GaN (10-10) surface, otherwise clean, reaction NH3(g) + C2H5* → NH2* + C2H6(g) (exchange with a surface group; the molecule's H atom bonds to the surface group's C atom, and the rest of the molecule stays on the surface) at a surface Ga atom, a neighbouring N bears H, 1.32 nm² cell | transition-state theory on r²SCAN+rVV10 (remark: not checked against measurements) | base-10 logarithm of the per-site rate (s⁻¹, per free site) of barrier crossing from the gas at 1 Torr and 700 °C: 2.5 | base-10 logarithm of the per-site rate (s⁻¹, per free site) of barrier crossing from the gas at 1 Torr and 900 °C: 2.5 | base-10 logarithm of the per-site rate (s⁻¹, per free site) of barrier crossing from the gas at 1 Torr and 1100 °C: 2.6 | log10 of the rate constant in s⁻¹ from the adsorbed state at 700 °C: 5.5 | log10 of the rate constant in s⁻¹ from the adsorbed state at 900 °C: 6.8 | log10 of the rate constant in s⁻¹ from the adsorbed state at 1100 °C: 7.8
a-InGaO (In:Ga = 1:2), O atom (neighbours Ga at 1.80 Å (which has 4 O), In at 2.09 Å (5 O), In at 2.17 Å (6 O); 2.52 Å from the defect) at an O vacancy holding one H (charge -1; as H on metal; the missing O was bonded to 1 In and 3 Ga; nearest metals Ga at 1.4 Å, Ga at 2.0 Å, Ga at 2.3 Å, In at 3.1 Å and Ga at 3.3 Å) | LAK ΔSCF on r²SCAN geometries (remark: not checked against measurements; a learned potential made the glass; metals trap two of the electrons, and in HSE06 such forms are almost never as stable as charge +1; without the cell's charged background, about 0.2 eV higher per unit of positive charge) | O 1s core-level binding energy shift relative to the O average in the defect-free film: -0.99 eV
hexagonal Ru (ruthenium metal) (space group P63/mmc), in shear on (11-22) along [-1-123], other stresses relaxed | DFT-r2SCAN (remark: past the first instability in r2SCAN) | strain along the plane normal under 10.5% shear: 1.4 % | strain along the plane normal under 12.2% shear: 2.0 % | strain along the plane normal under 14% shear: 2.6 % | strain along the plane normal under 15.1% shear: 3.2 % | strain along the plane normal under 16.3% shear: 3.8 % | strain along the plane normal under 17.5% shear: 4.5 %
ordered Hf0.5Zr0.5O2 (space group Pc), Sr–F defect pair (Sr_Hf–F_O), polar orthorhombic phase, Hf and Zr in alternate (001) planes, charge -1, on the O site with 2 Hf at 2.04 to 2.13 Å and 1 Zr at 2.17 Å, atom: F with 1 Hf at 2.15 Å, 1 Zr at 2.15 Å, 1 Sr at 2.26 Å and 5 O at 2.35 to 2.77 Å, part of the defect | DFT-r2SCAN | ground-state Bader charge of F: -0.81 e
a-GaZnO (Ga:Zn = 1:2), O atom (of a hydroxyl; neighbours Zn at 2.00 Å (which has 4 O), Zn at 2.06 Å (4 O), Ga at 2.12 Å (3 O); H at 0.996 Å; 1.0 Å from the defect) at interstitial H (charge -1; as a hydroxyl; nearest metals Zn at 2.5 Å, Ga at 2.5 Å, Zn at 2.6 Å, Ga at 2.7 Å and Zn at 2.8 Å) | HSE06 ΔSCF on r²SCAN geometries (remark: a learned potential made the glass; it may ionize in a larger cell; metals trap two of the electrons, and in HSE06 such forms are almost never as stable as charge +1; without the cell's charged background, about 0.2 eV higher per unit of positive charge) | O 1s core-level binding energy shift relative to the O average in the defect-free film: 0.89 eV
hydroxylated (-111) surface of monoclinic HfO2 with 2.3 terminal and 2.3 bridging OH groups per nm², N atom (in C12H29N3Ta; bonded to 2 C and Ta, and to Hf of the surface) of the adsorbed product of the step O-H* + Ta(NtBu)(NEt2)3 → O-Ta(NtBu)(NEt2)2* + HNEt2, coverage 0.76 per nm² | r²SCAN on r²SCAN+rVV10 geometries (remark: the product may have lower forms) | Bader charge on N in the ground state: -1.29 e | N Bader charge (core-hole state, incl. hole charge): -1.20 e | adsorbate's uptake of Bader electrons in response to core ionisation (overstates the charge transfer): 0.22
A-type lanthana, N–Al defect pair (N_O–Al_La), charge 0, spin 1/2, on the O site with 6 La at a mean 2.73 Å, about Cs symmetry, nucleus: N with 5 La at 2.43 to 2.75 Å, part of the defect and with the most spin | r²SCAN on HSE06 geometries (remark: this charge is never the stable one) | ¹⁴N quadrupole coupling constant e²qQ/h: 5.71 MHz | Voronoi spin population of the atom: 0.870 electrons
Si_Mo in a-Mo2C, mean over sites | RPBE on r²SCAN geometries (remark: not checked against measurements; a learned potential made the glass; some hops differ from the host atom's; only 2 sites gave a value; sites were chosen for an easy hop of the host's atom) | ΔQ relative to Mo self-diffusion (ΔEm − Eb, vacancy mechanism, Eb > 0 for attraction): -0.51 eV
CH3CHCH2* on Al/Cu-terminated η2-CuAl(001), Miller indices in the b < c < a setting | rev-vdW-DF2 | smallest bond length between C of the adsorbate and Al of the surface: 2.02 Å | longest C-H bond length in the adsorbate: 1.11 Å | internal C-C bond length of the adsorbate: 1.53 Å
amorphous In-Ga-Zn oxide (In:Ga:Zn = 2:1:3), O atom (bonded to 1 In, 1 Ga and 2 Zn; 2.81 Å from the defect) at an O vacancy with one H 3.7 Å away (charge +1; as H on metal; the missing O was bonded to 3 In and 2 Zn; the metals nearest to the vacant site are Zn at 2.2 Å, In at 2.2 Å, In at 2.3 Å, In at 2.5 Å and Zn at 2.5 Å) | DFT-r2SCAN (remark: such values missed their lab check; a learned potential made the glass) | C_Q (e²qQ/h) of ¹⁷O: -2.20 MHz | asymmetry parameter η of the electric field gradient tensor: 0.71
wurtzite AlN co-doped with In (4.17% of cation sites) and Y (4.17% of cation sites), stress-free, one quasi-random Al44In2Y2N48 cell, lowest unconstrained path found for polarization reversal in 48 formula units | HSE06 on r²SCAN+rVV10 geometries (remark: not checked against measurements) | switching barrier Eb: 78.6 meV per formula unit
organosilica glass (SiCOH) with Si:CH3 = 3:1 (model composition Si30C10O55H30), reaction Si-O + HBr → Si-Br + H-O of one molecule with one Si-O bond, at one 1.63 Å bond picked for a low product, with the attacked Si bonded to 3 O and 1 C, and the leaving O to 2 Si at an angle of 151° to the bond | r²SCAN on r²SCAN+rVV10 geometries (remark: the same calculation in r2SCAN+rVV10 missed its lab check on reaction energies; the glass is a bond-switching model) | reaction energy ΔE referenced to the isolated molecule and the bare glass, negative if favorable: -0.13 eV
rutile TiO2 (space group P42/mnm), Cr on Ti's site, charge 0, spin 1, about C2 symmetry, nucleus: O with 2 Ti at 1.90 to 2.01 Å and 1 Cr at 1.93 Å, 1.93 Å from the atom with the most spin, mean of 2 alike | DFT-HSE06 | atomic p spin population ρp (PAW sphere): -0.007 electrons
SiHI3 adsorbed on Ni-terminated δ-Ni2Si(100) (axes b < a < c) precovered with 15.3 Si per nm², 1.05 nm² cell | rev-vdW-DF2 (remark: this method missed its lab check on clean surfaces; an adsorbed state may be short-lived; it may split as it lands; the clean surface was searched harder than the layer; it binds differently on the clean surface) | change in adsorption energy relative to the clean surface (positive = weaker binding): 1.66 eV
amorphous SiO2 layer between (110)-oriented tungsten electrodes with an additional 1.8 oxygen atoms per square nanometre, O atom (bonded to 1 Si at 1.64 Å and 2 W at 2.05 to 2.24 Å; 2.1 Å from the defect's centre; 1.3 Å outside the electrode's outer plane) at a W vacancy (in the electrode's outer plane) in a stack | LAK ΔSCF on r²SCAN geometries (remark: atoms' shifts narrowly missed their lab check; one small model of the interface; the stack has a lower, rebuilt form; the oxide's binding energies are probably too high) | O 1s BE (vs. EF, calibrated to one measured line): 531.61 eV
nitrogen vacancy near the SiO2/GaN(1-100) interface, 1.7 Å into the GaN from interface 1, at a site bonded to 4 Ga | DFT-HSE06 (remark: one site in one model; shallow levels aren't counted; the defect moves or rebonds away from this site; includes a wider rearrangement of the stack; its rebonding leaves an atom further out short of a bond) | most stable defect charge state with the Fermi energy at the valence-band maximum of GaN: 3 e | thermodynamically stable charge state at EF = E_CBM in GaN: 1 e
a-InGaO (In:Ga = 1:1), O atom (of a hydroxyl; neighbours In at 2.16 Å (which has 6 O), In at 2.19 Å (6 O), In at 2.40 Å (4 O); H at 0.970 Å; 0.97 Å from the defect) at interstitial H (charge -1; as a hydroxyl; nearest metals In at 2.5 Å, In at 2.5 Å, In at 2.6 Å, In at 2.8 Å and Ga at 3.0 Å) | r²SCAN ΔSCF (remark: a learned potential made the glass; metals trap two of the electrons, and in HSE06 such forms are almost never as stable as charge +1; includes a lasting rearrangement of the glass; without the cell's charged background, about 0.2 eV higher per unit of positive charge) | O 1s core-level binding energy shift relative to the O average in the defect-free film: 1.71 eV
H/3C-SiC(001)-2×1, reaction AlCH3(g) + H* → AlH(CH3)* (insertion in a surface bond) at a surface Si atom, 1.52 nm² cell | r²SCAN+rVV10 | zero-point vibrational contribution to the activation energy out of the adsorbed precursor state: -0.04 eV | difference in zero-point energy between the transition state and the separated reactants: 0.01 eV | zero-point energy correction to the adsorption energy before reaction: 0.05 eV | change in zero-point energy from the separated reactants to the product: 0.06 eV
reaction Ti(CH3)2Cp2* + H* → Ti(CH3)2(Cp)* + CpH* on Si/Ti-terminated C54-TiSi2(131) (axes a < b < c) | harmonic transition-state theory on RPBE//rev-vdW-DF2 (remark: the path may rise further; only an estimate, as no saddle converged) | log10 of the forward reaction rate per site in s⁻¹ at unit coverages and 200 °C: 6.7 | log10 of the forward reaction rate per site in s⁻¹ at unit coverages and 300 °C: 7.6 | log10 of the forward reaction rate per site in s⁻¹ at unit coverages and 400 °C: 8.3 | common logarithm of the rate constant of the back reaction in s⁻¹ per site, at 300 °C and unit coverages: 3.1
Nb on Mo's site beside C on S's site in free-standing monolayer 2H-MoS2 | rev-vdW-DF2 (remark: such values missed their lab check) | (1+/0) CTL above the VBM: -0.16 eV | (1+/0) CTL below the CBM: 1.89 eV | charge-state transition energy E(+1/0) on the absolute vacuum scale: -6.32 eV | (0/1−) CTL above the VBM: 0.65 eV | (0/1−) CTL below the CBM: 1.08 eV | charge-state transition energy E(0/-1) on the absolute vacuum scale: -5.51 eV
thermal ALD of ZrAl3 on Al-terminated D023-ZrAl3(110) from Zr(CH3O)(MeCp)2(CH3), then Al(C2H5)3, doses: 10 Pa for 2 s then 100 Pa for 10 s, with 5 s purges | a mean-field microkinetic model on RPBE//rev-vdW-DF2 (worse than guessing on published processes) (remark: this model missed its lab check; the model has no sink for the precursor's carbon, so any that stays limits growth; no growth of ZrAl3, with solid ZrC favoured; that may be false, as this functional puts deposition too far uphill) | net number of Al atoms deposited per unit area per cycle at 100 °C: 0.00 atoms/nm² | net number of Zr atoms deposited per unit area per cycle at 100 °C: 0.00 atoms/nm²
gas-phase abstraction Rh(EtCp)(cod) + H → Rh(cyclo[C(CH2CH2)CHCHCHCH])(cod) + H2, cod: 1,5-cyclooctadiene | ωB97X-D3(BJ) | bond length r(C–H) (reactant 1, reacting bond): 1.10 Å | Mayer bond order of the reacting C-H bond in the first reactant: 0.97 | Hirshfeld atomic charge on rhodium in reactant 1: 0.35 e | Hirshfeld charge q(C) at the first reactant's reaction site: -0.12 e
low quartz (silicon dioxide), N–Al defect pair (N_O–Al_Si), in its lowest form at each charge | DFT-HSE06 (remark: the supercell may bias an open shell's anisotropy; not checked against measurements) | lowest eigenvalue of the elastic dipole tensor in charge state 0 (positive for lattice expansion): 0.6 eV | middle principal value of the elastic dipole tensor Pij at q = 0 (positive = expands the crystal): 2.9 eV | maximum eigenvalue of the elastic dipole tensor Pij for q = 0 (positive = expansive): 6.4 eV
an O vacancy with added NH near the interface of amorphous HfO2 on amorphous In2O3, 5.4 Å into the amorphous HfO2 from interface 1 | DFT-HSE06 (remark: one site in one model; the passivant doesn't stay bonded at the defect; its depth differs with its charge) | total spin magnetic moment (q = +6): 0.00 μB
heavily Ce-doped ZnO (P6₃mc) at a doping level of 8.8×10²⁰ cm⁻³ (2.08% of Zn replaced), periodic array of neutral dopants, at the undoped r2SCAN lattice, a competing form, site symmetry 3m | DFT-r2SCAN (remark: not checked against measurements) | energy relative to the preferred form with site symmetry m: 0.21 eV | mean Ce nearest-neighbour bond length: 2.212 Å | d_min(Ce–NN): 2.201 Å | maximum nearest-neighbour distance of Ce: 2.247 Å | displacement of the Ce atom from its ideal lattice site: 0.09 Å | total magnetization per dopant atom: 0.84 μB
a free-standing (011) film of 8 cation layers cut from polar orthorhombic (Pca21) ZrO2, polar axis c, with 3 NH3 taken up on each face per 38 Å² cell | one-shot HSE06 on r²SCAN+rVV10 orbitals and geometries (remark: not checked against measurements; includes the effect of the field from its faces' net charge; the bare film is only metastable; it may have no barrier to the lower form; only metastable) | ΔE_ads per NH3 vs. the bare slab (exothermic if negative): -0.804 eV
distorted, bare (100) slab of cubic TaN, C atom (bonded to 2 O and C, and to Ta of the surface) of intact adsorbed CF3COOH, coverage 0.65 per nm² | RPBE ΔSCF on r²SCAN+rVV10 geometries (remark: its lab check passed, but had no case like this; the thin slab distorts; the surface is metastable, as it has a lower form; the slab is probably too thin, so it may be 0.4 eV off) | C 1s binding energy (referenced to the Fermi level, calibrated to one measured line): 286.79 eV
cubic Mo3Si (trimolybdenum silicide) (space group Pm-3n), substitutional Ca impurity at the Mo site (Ca_Mo) | PBEsol on r²SCAN geometries (remark: not checked against measurements) | defect formation energy of dissolved Ca, chemical potentials fixed by bulk Ca and bulk Mo: 2.70 eV
InAl3P4 (space group P-43m), Ge on Al's site, an ordered alloy | DFT-r2SCAN | germanium Bader net charge at a total defect charge of +1: 0.79 e
HI* dissociation into H* and I* on CH2CHCHCH2-covered Mo(110) (CH2CHCHCH2 coverage 1.8 nm⁻²), 1.12 nm² cell | RPBE//rev-vdW-DF2 (remark: the layer has a lower arrangement that the search missed; any barrier to entering the layer is left out; the saddle is mainly another motion than the bond's breaking) | ETS − E(gas-phase reactant): -0.08 eV
alpha-aluminum oxide (space group R-3c), H–Zr defect pair (H_i–Zr_Al), charge -1, spin 1/2, about C1 symmetry, nucleus: O with 4 Al at 1.85 to 1.99 Å, 3.21 Å from the atom with the most spin | DFT-HSE06 | atomic p spin population ρp (PAW sphere): 0.003 electrons
dissociative electron capture by gaseous GaCl2(NiPr2) to give GaCl(NiPr2) + Cl⁻ | B2GP-PLYP-D3(BJ)//ωB97X-D3(BJ) (remark: not checked against measurements) | reaction threshold energy from thermochemistry at 0 K: 0.82 eV